1. Fe2PtPd [Pmmm]: revPBE average DOS within approximately ±0.2 eV of the Fermi level 0.628 states/eV per atom, average Fermi velocity 4.560 10⁵ m/s, spin polarization near the Fermi level -49.73 %, max. atomic spin moment ms 2.969 μ_B
2. VSnO4 [Cmmm], at 3 GPa: DFT-PBEsol average DOS within approximately ±0.2 eV of the Fermi level 0.347 states/eV per atom, spin polarization near the Fermi level 100 %, max. atomic spin moment ms 0.984 μ_B
3. monoclinic Ag4NiPdSn2 [#6], biaxial ε∥ = +2%, (001) plane: DFT-PBEsol average DOS within approximately ±0.2 eV of the Fermi level 0.448 states/eV per atom, strain energy per atom 4.919 meV per atom, mean biaxial stress (tension positive) 2.439 GPa
4. rock-salt LaSe [Fm-3m]: DFT-PBEsol average DOS within approximately ±0.2 eV of the Fermi level 0.577 states/eV per atom, average Fermi velocity 7.115 10⁵ m/s, Drude ħω_p (rms average over x, y and z) 5.621 eV, direction-averaged ρλ 11.66 10⁻¹⁶ Ω m²